First-principles data

## CaPtCuGa2 (No. 129)
SG4 results
remark: doubtful: it includes the strain energy of another functional's geometry
energy of formation: -0.6 eV/atom

## Ba2NbIrO6 (No. 225)
HSE06 results
theoretical widest gap near the Fermi level: 2.943 eV
theoretical gap between filled and empty levels: 2.943 eV

## ScRhGaAl4 (No. 123), neutral rhodium vacancy (VRh), 28-atom host supercell, chemical potentials taken from the elemental phases
r2SCAN+SOC results
defect formation energy: 3.9 eV

## Nb2CSb(11-20) slab (No. 166), 9.8 Å thick film
HSE06 results
work function: 4.0 eV

## CsScGeBr6 (No. 149)
HSE06 results
theoretical smallest direct gap: 3.910 eV

## AgCu2Al(100) slab (No. 59), 4.3 Å thick film
HSE06 results
remark: doubtful: it includes the strain energy of another functional's geometry
surface energy: 1.1 J/m2

## MgY3N (No. 221), neutral magnesium-on-yttrium antisite defect (MgY), periodic cell with 40 atoms
HSE06 results
density of states within about 0.4 eV of the Fermi level: 0.552 states/eV per atom

## Cu2ZnAlSe4 (No. 121), cadmium substitutional on aluminum (CdAl), 1-in-4 replacement
HSEsol results
density of states within about 0.4 eV of the Fermi level: 0.401 states/eV per atom

## MgRh2, (10-10) film, about 13 Å thick, with In for the outermost Mg
HSE06 results
theoretical band gap: 0.0 eV

## TiAgCuAl (No. 99)
HSE06 results
theoretical band gap: 0.0 eV

## Ag2HgSiS2Se2 (Fmm2), As substituting for S, 1 in 8
LDA results
remark: doubtful: it includes the strain energy of another functional's geometry
substitution energy: 1.6 eV

## Cl$_4$KRbTl$_2$ (P2/m, #10), neutral K-on-Rb antisite, 32 atoms/cell
HSE06 results
theoretical widest gap near the Fermi level: 4.607 eV
theoretical gap between filled and empty levels: 4.607 eV

## MgZrGa6 (No. 123)
LDA results
density of states within about 0.4 eV of the Fermi level: 0.371 states/eV per atom

## double perovskite Sr2InReO6(010) slab, 11.5 Å thick film
r²SCAN results
ionization energy: 4.2 eV

## gamma-TiAl (No. 123), yttrium substitutional on titanium (YTi), 1-in-16 replacement
HSE06 results
density of states within about 0.4 eV of the Fermi level: 0.593 states/eV per atom

## PbSnSTe (No. 2), neutral hydrogen interstitial (H_i), 32-atom host supercell, chemical potentials taken from the elemental phases
r2SCAN+SOC results
remark: doubtful: it includes the strain energy of another functional's geometry
defect formation energy: 0.8 eV